Relaxed structures from a DFT study of N on P's site next to Zn on Ga's site in GaP (F-43m)

They can include metastable forms, forms that only their symmetry keeps from distorting, and reference structures, such as a clean host or a free molecule. Many lattices were held, and may come from another functional. Learned potentials proposed many of the starting structures, and made any amorphous part.

A supercell with the defect (31 Ga, 1 N, 31 P and 1 Zn atoms, charge -1), relaxed in r2SCAN:
64
Lattice="0 0 10.9039 0 10.9039 0 -10.9039 0 0" pbc="T T T"
Ga -8.182 2.725 0.002
Ga -2.722 2.753 0.031
Ga -10.881 5.463 0.02
Ga -5.425 5.458 0.03
Ga -8.216 8.153 0.035
Ga -2.711 8.201 0.023
Ga -5.453 10.9 0.004
Ga -0.025 10.868 0.036
P -9.544 1.355 1.369
P -4.085 1.364 1.374
P -6.81 4.088 1.369
P -1.362 4.15 1.422
P -9.599 6.827 1.418
P -4.027 6.814 1.421
P -6.824 9.536 1.369
P -1.343 9.481 1.422
Ga -5.431 2.748 2.729
Ga -0.003 2.732 2.724
Ga -8.198 5.469 2.697
Ga -5.445 8.18 2.724
Ga -2.71 10.881 2.703
Ga -8.216 10.869 2.751
Ga -2.556 5.624 2.926
Zn -0.184 7.993 2.912
P -6.814 1.364 4.089
P -1.361 1.356 4.091
P -4.046 4.132 4.093
P -9.599 4.152 4.081
P -6.82 6.816 4.087
N -1.42 6.758 4.147
P -9.599 9.487 4.077
P -4.027 9.483 4.09
Ga -0.199 5.623 5.28
Ga -2.556 7.979 5.281
Ga -8.213 2.755 5.441
Ga -5.452 5.455 5.45
Ga -8.198 8.205 5.435
Ga -10.881 10.885 5.441
Ga -5.425 10.873 5.446
Ga -2.727 2.728 5.45
P -9.545 1.366 6.816
P -4.086 1.358 6.814
P -6.823 4.093 6.811
P -1.367 4.131 6.772
P -9.6 6.822 6.751
P -4.045 6.81 6.773
P -6.808 9.531 6.815
P -1.361 9.482 6.754
Ga -8.213 5.463 8.148
Ga -5.458 2.727 8.177
Ga -0.008 2.747 8.157
Ga -2.726 5.453 8.175
Ga -5.429 8.174 8.157
Ga -0.003 8.18 8.171
Ga -8.181 10.899 8.178
Ga -2.721 10.873 8.151
P -6.815 1.36 9.543
P -1.363 1.362 9.543
P -9.545 4.088 9.537
P -4.086 4.09 9.546
P -6.814 6.815 9.54
P -1.361 6.813 9.548
P -9.544 9.535 9.548
P -4.085 9.531 9.541

A supercell with the defect (31 Ga, 1 N, 31 P and 1 Zn atoms, charge -1), relaxed in HSE06:
64
Lattice="0 0 10.9039 0 10.9039 0 -10.9039 0 0" pbc="T T T"
Ga -8.181 2.726 0.003
Ga -2.72 2.753 0.032
Ga -10.882 5.462 0.019
Ga -5.426 5.458 0.031
Ga -8.213 8.154 0.033
Ga -2.712 8.2 0.022
Ga -5.45 10.901 0.004
Ga -0.023 10.87 0.034
P -9.544 1.357 1.368
P -4.086 1.366 1.373
P -6.81 4.088 1.371
P -1.363 4.152 1.423
P -9.594 6.825 1.413
P -4.027 6.813 1.422
P -6.822 9.537 1.367
P -1.347 9.487 1.417
Ga -5.43 2.748 2.731
Ga -0.002 2.733 2.725
Ga -8.198 5.467 2.7
Ga -5.444 8.179 2.724
Ga -2.712 10.882 2.703
Ga -8.213 10.871 2.751
Ga -2.554 5.626 2.931
Zn -0.19 7.988 2.917
P -6.813 1.365 4.09
P -1.362 1.355 4.091
P -4.045 4.132 4.093
P -9.602 4.154 4.085
P -6.82 6.816 4.088
P -9.594 9.492 4.079
P -4.027 9.482 4.091
N -1.427 6.753 4.152
Ga -0.206 5.626 5.278
Ga -2.554 7.973 5.279
Ga -8.213 2.755 5.442
Ga -8.198 8.204 5.437
Ga -10.881 10.885 5.442
Ga -5.425 10.873 5.446
Ga -2.726 2.728 5.451
Ga -5.451 5.454 5.45
P -9.602 6.82 6.75
P -9.545 1.367 6.816
P -4.087 1.358 6.814
P -6.824 4.093 6.811
P -1.366 4.131 6.772
P -4.045 6.811 6.772
P -6.808 9.531 6.815
P -1.363 9.481 6.753
Ga -8.213 5.463 8.149
Ga -5.457 2.727 8.177
Ga -0.007 2.746 8.157
Ga -2.726 5.452 8.176
Ga -5.429 8.173 8.157
Ga -0.002 8.179 8.171
Ga -8.179 10.9 8.177
Ga -2.72 10.872 8.151
P -6.815 1.36 9.543
P -1.363 1.363 9.541
P -9.546 4.088 9.537
P -4.087 4.09 9.546
P -6.813 6.814 9.539
P -1.362 6.813 9.547
P -9.543 9.537 9.546
P -4.086 9.531 9.539

A supercell with the defect (31 Ga, 1 N, 31 P and 1 Zn atoms, charge -1), relaxed in PBEsol:
64
Lattice="0 0 10.9039 0 10.9039 0 -10.9039 0 0" pbc="T T T"
Ga -8.182 2.725 0.003
Ga -2.722 2.753 0.031
Ga -10.88 5.462 0.022
Ga -5.426 5.457 0.03
Ga -8.216 8.153 0.035
Ga -2.71 8.201 0.026
Ga -5.451 10.901 0.003
Ga -0.023 10.866 0.038
P -9.544 1.355 1.369
P -4.084 1.363 1.375
P -6.811 4.088 1.37
P -1.362 4.151 1.423
P -9.605 6.834 1.423
P -4.027 6.812 1.422
P -6.824 9.537 1.367
P -1.335 9.475 1.429
Ga -5.43 2.748 2.729
Ga -0.004 2.731 2.726
Ga -8.199 5.47 2.697
Ga -5.446 8.18 2.724
Ga -2.71 10.879 2.703
Ga -8.216 10.869 2.751
Ga -2.552 5.627 2.926
Zn -0.19 7.986 2.918
P -6.814 1.364 4.089
P -1.362 1.352 4.092
P -4.043 4.134 4.091
P -9.601 4.154 4.081
P -6.822 6.816 4.087
N -1.417 6.763 4.141
P -9.605 9.481 4.07
P -4.027 9.482 4.091
Ga -0.2 5.629 5.275
Ga -2.552 7.977 5.277
Ga -8.213 2.756 5.441
Ga -5.451 5.455 5.449
Ga -8.199 8.207 5.434
Ga -10.88 10.883 5.442
Ga -5.426 10.874 5.447
Ga -2.726 2.729 5.45
P -9.601 6.823 6.75
P -9.545 1.366 6.815
P -4.086 1.359 6.814
P -6.824 4.095 6.81
P -1.364 4.134 6.769
P -4.043 6.812 6.771
P -6.809 9.531 6.815
P -1.362 9.481 6.753
Ga -8.213 5.464 8.148
Ga -5.459 2.728 8.176
Ga -0.008 2.747 8.157
Ga -2.725 5.453 8.175
Ga -5.429 8.175 8.157
Ga -0.004 8.178 8.173
Ga -8.181 10.9 8.178
Ga -2.722 10.873 8.151
P -6.815 1.36 9.543
P -1.362 1.361 9.543
P -9.545 4.089 9.538
P -4.086 4.09 9.545
P -6.814 6.815 9.54
P -9.544 9.535 9.548
P -4.083 9.53 9.541
P -1.362 6.812 9.552

A supercell with the defect (31 Ga, 1 N, 31 P and 1 Zn atoms, charge -1), relaxed in RPBE:
64
Lattice="0 0 10.9039 0 10.9039 0 -10.9039 0 0" pbc="T T T"
Ga -8.182 2.725 0.002
Ga -2.72 2.753 0.031
Ga -10.881 5.463 0.02
Ga -5.427 5.458 0.029
Ga -8.215 8.152 0.034
Ga -2.711 8.201 0.023
Ga -5.452 10.901 0.004
Ga -0.025 10.867 0.037
P -9.544 1.355 1.368
P -4.085 1.364 1.374
P -6.811 4.088 1.369
P -1.364 4.149 1.421
P -9.602 6.834 1.419
P -4.028 6.809 1.42
P -6.823 9.537 1.367
P -1.338 9.479 1.425
Ga -5.432 2.748 2.73
Ga -0.003 2.731 2.725
Ga -8.198 5.469 2.697
Ga -5.444 8.18 2.724
Ga -2.711 10.881 2.703
Ga -8.215 10.87 2.752
Ga -2.558 5.621 2.921
Zn -0.184 7.993 2.91
P -6.814 1.364 4.09
P -1.362 1.353 4.092
P -4.046 4.131 4.09
P -9.599 4.153 4.084
P -6.821 6.816 4.087
N -1.418 6.76 4.144
P -9.601 9.484 4.07
P -4.028 9.484 4.095
Ga -0.195 5.622 5.282
Ga -2.558 7.983 5.283
Ga -8.213 2.755 5.44
Ga -5.451 5.454 5.449
Ga -8.198 8.206 5.434
Ga -10.88 10.884 5.441
Ga -5.426 10.875 5.446
Ga -2.726 2.729 5.451
P -9.545 1.366 6.816
P -4.086 1.359 6.815
P -6.824 4.093 6.811
P -1.362 4.131 6.772
P -9.599 6.82 6.751
P -4.045 6.813 6.773
P -6.809 9.532 6.816
P -1.364 9.483 6.755
Ga -8.213 5.464 8.149
Ga -5.458 2.728 8.177
Ga -0.009 2.746 8.158
Ga -2.726 5.453 8.175
Ga -5.43 8.173 8.157
Ga -0.003 8.179 8.173
Ga -8.18 10.9 8.177
Ga -2.72 10.873 8.151
P -6.815 1.36 9.543
P -1.363 1.361 9.543
P -9.545 4.088 9.537
P -4.086 4.089 9.545
P -6.814 6.815 9.54
P -9.543 9.536 9.548
P -4.085 9.53 9.541
P -1.362 6.812 9.55
